Calculated properties

At the PBEsol (partly with r2SCAN force constants) + T-matrix and Boltzmann transport level, Fe substituting for Si in 4H-silicon carbide (P6₃mc) (4H structure, h site of the Si sublattice, 1e20 uncharged defects per cm³, mean over all directions) (remark: the same calculation in r2SCAN missed its lab check; from a small supercell, whose images affect the defect strongly) shows a phonon thermal conductivity at room temperature with the defect's mass mismatch but unchanged force constants of 277 W m⁻¹ K⁻¹ and a lattice thermal conductivity at room temperature with defect scattering from force-constant changes only of 340 W m⁻¹ K⁻¹.